Simulation summary

Ag2Au2PF (P4mm) (at 10 GPa) was studied in LDA, where its volume equals 14.9 Å³/atom. ZrTiN2Cl2 (Pmm2) was studied in PBE+D3(BJ) (remark: doubtful), where its mean electronic relative permittivity equals 6.977. Within GGA-PBEsol, a 2D sheet of CaHgCl4 is found to have an electron affinity of 4.99 eV. Within MACE-MPA-0 (machine-learned potential), Li2Fe3NbO8 (R-3m) (remark: not the ground state) is found to have a shear modulus (Hill average) of 52.06 GPa, a Young's modulus (Hill average) of 134.9 GPa, an elastic constant C11 of 181.0 GPa, an elastic constant C12 of 74.58 GPa, an elastic constant C13 of 61.68 GPa and an elastic constant C33 of 238.2 GPa. τ-Ti2Co21B6 was studied in GGA-PBE, where its density equals 8.089 g/cm³, its mean distance to the nearest neighbour equals 2.118 Å, its lattice constant a equals 10.47 Å and its mean distance from the Ti site to its 4 nearest neighbours equals 2.402 Å. Measurements on it find a = 10.537 Å (298 K). Within GGA-PBEsol, Pd3Ni3GeSi2 (P-6) (-2% biaxial strain in the (0001) plane) is found to have a density of states within about 0.2 eV of the Fermi level of 0.266 states/eV per atom and a mean in-plane stress, positive in tension of -3.253 GPa. Within PBE+U, Li3Fe4SnO8 (P-1) is found to have a volume of 10.1 Å³/atom. SiGe (Pmm2) (-1.5% biaxial strain in the (001) plane) was studied in LDA, where its energy relative to the unstrained cell equals 4.746 meV/atom and its mean in-plane stress, positive in tension equals -2.448 GPa. AgLi3H8N4 (I-4) (+3% biaxial strain in the (001) plane) was studied in GGA-PBEsol, where its lattice constant a equals 5.022 Å, its lattice constant c equals 10.91 Å, its density equals 2.328 g/cm³, its mean distance to the nearest neighbour equals 1.315 Å, its shortest distance from Ag to its first shell of neighbours equals 2.406 Å and its longest distance from Ag to its first shell of neighbours equals 2.729 Å. Within GGA-PBE, MoReTe4 (P-6m2) is found to have a net magnetic moment of 0.10 μB/atom. Zr3GeO8 (Cm) was studied in SevenNet-0 (machine-learned potential), where its formation energy equals -2.87 eV/atom. A 2D sheet of GeSc2Te4 (+2.4% uniaxial strain along a shortest lattice vector) was studied in HSE06, where its ionization energy equals 5.58 eV. Pb3SiGe4 (P-43m) was studied in r²SCAN+SOC, where its density of states within about 0.2 eV of the Fermi level equals 0.095 states/eV per atom. InScN2 (R3m) was studied in PET-OMat-S (machine-learned potential), where its bulk modulus equals 129 GPa. AgTlV2O6 (C2/c) was studied in PBE+U, where its calculated gap between filled and empty bands at the mesh's k-points, which can be wider than the band gap (0 if under 0.1 eV) equals 2.08 eV. Within HSE06, Cu2Se (dicopper selenide) (Pn-3m) (at 4.5 GPa) is found to have a calculated band gap of 2.77 eV. In the lab, Cu2Se (α, Fm-3m) at ambient pressure shows a band gap of 1.25 eV. Within optB88-vdW, TaW2MoSe8 (Pmm2) is found to have a density of states within about 0.4 eV of the Fermi level of 0.347 states/eV per atom. Within GGA-PBE, BaSrZrRuO6 (Pmmm) (remark: doubtful) is found to have a net magnetic moment of 0.20 μB/atom. Zn4SeTe3 (I-42m) was studied in Stillinger-Weber (force field), where its bulk modulus equals 65 GPa. ScCo4Al8 (I4/mmm) (+1.6% biaxial strain in the (110) plane) was studied in PET-OMat-S (machine-learned potential), where its energy relative to the unstrained cell equals 5.346 meV/atom and its mean in-plane stress, positive in tension equals 3.774 GPa. Within SevenNet-0+D3(BJ) (machine-learned potential), CaIrO3-type gallium sesquioxide is found to have an energy relative to the C2/m structure of 229.4 meV/atom. Ti4NbN5 (C2/m) (+1.5% biaxial strain in the (100) plane) was studied in GGA-PBE, where its volume equals 10.0 Å³/atom. BeGa2O4 (P21/m) (+1.2% biaxial strain in the (001) plane) was studied in GFN1-xTB (tight binding) (remark: without LO-TO splitting), where its highest zone-center phonon frequency equals 672 cm-1. Within GGA-PBEsol, CrB-type calcium monosilicide (-2% uniaxial strain along [010]) is found to have a density of states within about 0.2 eV of the Fermi level of 0.437 states/eV per atom, a mean Fermi velocity of 3.562 10⁵ m/s, an energy relative to the unstrained cell of 2.588 meV/atom and a uniaxial stress, positive in tension of -2.020 GPa.